Computed values

[vdW-DF2] Co4NbTi (space group F-43m): density of states within about 0.2 eV of the Fermi level = 1.698 states/eV per atom